Simulation summary

| compound | symmetry | case | functional | calculated band gap [eV] | expt. |
|---|---|---|---|---|---|
| In2GaAlP4 | R3m, no. 160 | lattice fixed to that of In2GaAlAs4 | LDA | 0.4 | unstrained Al0.25Ga0.25In0.5P (alloy, F-43m): band gap = 2.25 eV (disordered alloy, at direct-indirect crossover composition) |
| PbBi2Te4 | I-4m2 | - | PBE | 0.0 | PbBi2Te4 (phase not stated): band gap = 0.2 eV (approximate) |
| HCdOBr | P6_3mc, no. 186 | - | PBE | 1.6 | - |
| TiSi2GeO8 | P-1, no. 2 | lattice fixed to that of SnSi2GeO8 | LDA+U | 1.8 | - |